Computed values

Task: estimate the GGA-PBEsol result for O-site F ($\mathrm{F_{O}}$) (next to 2 Si) in orthorhombic O$_4$SiSn (Cmmm) (under +1% of biaxial strain in the (001) plane ({001} on the underlying tetragonal axes), 25% F).
Answer: a 6.338 angstrom, cell parameter along the b axis 6.501 angstrom, lattice constant c 3.208 angstrom, doped-site bond distance d$_{avg}$, averaged over the 2 nearest neighbours 1.969 angstrom and relative variation of the volume per atom 9.198 %

Task: estimate the LDA result for trigonal AsB$_6$N$_3$P$_2$ (P31m).
Answer: a 4.999 angstrom, lattice constant c 4.873 angstrom, density 3.838 g/cm^3, mean nearest-neighbour distance 1.686 angstrom and minimum distance between any two atoms 1.573 angstrom

Q: What does GGA-PBEsol give for orthorhombic niobium monophosphide (Fdd2) (under +0.75% of biaxial strain in the (110) plane)?
A: The a is 4.676 angstrom, the cell parameter along the b axis is 4.726 angstrom and the lattice constant c is 11.39 angstrom.

Q: What does r2SCAN+rVV10 give for trigonal S$_2$Se$_2$TaW (P3m1)?
A: The a is 3.311 angstrom and the lattice constant c is 12.71 angstrom.

Task: estimate the GGA-PBEsol result for C-site B ($\mathrm{B_{C}}$) in rhombohedral C$_2$TaTi (R$\bar{3}$m) (1 in 14).
Answer: a 3.105 angstrom, lattice constant c 15.15 angstrom, doped-site bond distance d$_{avg}$, averaged over the 6 nearest neighbours 2.221 angstrom and relative variation of the volume per atom 0.655 %

Q: What does r²SCAN give for orthorhombic SSeSn (Imma)?
A: The a is 7.471 angstrom, the cell parameter along the b axis is 7.691 angstrom, the lattice constant c is 10.62 angstrom, the density is 5.000 g/cm^3, the mean nearest-neighbour distance is 2.630 angstrom and the minimum distance between any two atoms is 2.592 angstrom.

Q: What does LDA give for orthorhombic GeNiPdSi (Pmn2$_1$)?
A: The a is 3.361 angstrom, the cell parameter along the b axis is 5.517 angstrom, the lattice constant c is 5.853 angstrom, the density is 8.134 g/cm^3, the mean nearest-neighbour distance is 2.355 angstrom and the minimum distance between any two atoms is 2.322 angstrom.

Task: estimate the GGA-PBE result for Si substituting for Al in TiTaAlC (P-3m1) (1 in 8).
Answer: a 3.079 angstrom, lattice constant c 13.74 angstrom, doped-site bond distance d$_{avg}$, averaged over the 12 nearest neighbours 2.949 angstrom and relative variation of the volume per atom -0.856 %

Task: estimate the GGA-PBEsol result for Sc-site Mg ($\mathrm{Mg_{Sc}}$) in rhombohedral Al$_2$InN$_5$Sc$_2$ (R$\bar{3}$m) (25% Mg).
Answer: a 3.080 angstrom, lattice constant c 37.49 angstrom, doped-site bond distance d$_{avg}$, averaged over the 6 nearest neighbours 2.221 angstrom and relative variation of the volume per atom -0.751 %

Task: estimate the r²SCAN result for O-site F ($\mathrm{F_{O}}$) (site 6 of 6) in orthorhombic GeMgO$_5$Sn (Amm2) (1 in 30).
Answer: a 10.06 angstrom, cell parameter along the b axis 3.820 angstrom, lattice constant c 9.990 angstrom, doped-site bond distance d$_{avg}$, averaged over the 3 nearest neighbours 2.171 angstrom and relative variation of the volume per atom 1.720 %

Task: estimate the GGA-PBEsol result for O-site P ($\mathrm{P_{O}}$) in tetragonal bismuth oxysulphide (I4/mmm) (1 in 10).
Answer: a 3.889 angstrom, lattice constant c 12.04 angstrom, doped-site bond distance d$_{avg}$, averaged over the 4 nearest neighbours 2.584 angstrom and relative variation of the volume per atom 4.876 %

Q: What does PBE+D3(BJ) give for Se-site P ($\mathrm{P_{Se}}$) (site 1 of 2) in monoclinic Mo$_4$S$_3$Se$_2$Te$_3$ (Cm) (25% P)?
A: The a is 25.94 angstrom, the cell parameter along the b axis is 3.308 angstrom, the lattice constant c is 5.691 angstrom, the doped-site bond distance d$_{avg}$, averaged over the 3 nearest neighbours is 2.430 angstrom and the relative variation of the volume per atom is -2.156 %.

Task: estimate the GGA-PBE result for orthorhombic Hf$_3$O$_8$Zr (Pmm2).
Answer: a 3.598 angstrom, cell parameter along the b axis 7.193 angstrom and lattice constant c 5.241 angstrom

Q: What does GGA-PBEsol give for CSi2 (P3m1)?
A: The a is 3.170 angstrom and the lattice constant c is 8.667 angstrom.

Task: estimate the GGA-PBEsol result for trigonal HgS$_3$SeZn$_3$ (P3m1).
Answer: a 3.913 angstrom and lattice constant c 12.97 angstrom

Task: estimate the rev-vdW-DF2 result for Mo-site Re ($\mathrm{Re_{Mo}}$) (site 2 of 2) in hexagonal Mo$_3$S$_8$Sn (P$\bar{6}$m2) (16.7% Re).
Answer: a 3.289 angstrom, lattice constant c 24.27 angstrom, doped-site bond distance d$_{avg}$, averaged over the 6 nearest neighbours 2.402 angstrom and relative variation of the volume per atom 0.191 %